Formula & Symmetry & Method & Remark & Bulk over shear modulus & Longitudinal sound speed [km/s] & Transverse sound speed [km/s] & Mean sound speed [km/s] & Debye temperature [K] & Minimum lattice thermal conductivity [W/(m K)] \\
\hline
BaMgAlGe₂ & I4̄m2 & r2SCAN meta-GGA & metallic, and in good metals electrons carry most of the heat & 1.63 & 4.31 & 2.50 & 2.78 & 287 & 0.62 \\
VIr₂Pt & Ama2 & r2SCAN meta-GGA & metallic, and in good metals electrons carry most of the heat & 2.01 & 5.37 & 2.94 & 3.28 & 404 & 1.1 \\
SrBiCuOSe₂ & P2₁/m & r2SCAN meta-GGA & - & 2.08 & 3.54 & 1.92 & 2.14 & 228 & 0.52 \\
YZr₅In₆ & Immm & r2SCAN meta-GGA & metallic, and in good metals electrons carry most of the heat & 1.85 & 4.54 & 2.55 & 2.83 & 298 & 0.67 \\
NiRuIr₆ & P4/mmm & r2SCAN meta-GGA & metallic, and in good metals electrons carry most of the heat & 1.63 & 5.61 & 3.26 & 3.62 & 449 & 1.2 \\
C₁₆H₁₂N₂O & P1 & r2SCAN+rVV10 & - & 2.98 & 3.41 & 1.64 & 1.85 & 253 & 0.79 \\
Ti3TaFe2 & P4/mmm & r2SCAN meta-GGA & metallic, and in good metals electrons carry most of the heat & 1.66 & 5.06 & 2.92 & 3.24 & 396 & 1.0 \\
BiMgO₃ & R3̄ & r2SCAN meta-GGA & - & 1.88 & 5.71 & 3.19 & 3.55 & 444 & 1.2 \\